Computed values

Calculations on monolayer GeSe (SnS type) (ε_biaxial = -2%, nonpolar geometry using the polar state's lattice vectors) with LDA (remark: not checked against measurements) yield an energy relative to the polar form of 10.09 meV per 4-atom cell.
Calculations on the SnS-type phase of monolayer SnS (at +4% strain along the armchair axis with the other axis held, in a form with no polar shift, on the polar form's lattice) with r2SCAN (remark: not checked against measurements) yield an energy relative to the polar form of 391.48 meV per 4-atom cell.
Calculations on monolayer SnTe (SnS type) (at +2% strain along the armchair axis with the other axis held, in a form with the polar displacement turned along the zigzag axis, on the polar form's lattice) with r2SCAN+rVV10 (remark: not checked against measurements) yield an energy relative to the polar form of 31.15 meV per 4-atom cell.
With r2SCAN+rVV10, we obtain for an SnS-type monolayer of GeS (at +2% biaxial strain, in a form with the cell's two metals shifted opposite ways, on the polar form's lattice) (remark: not checked against measurements) an energy relative to the polar form of 242.75 meV per 4-atom cell.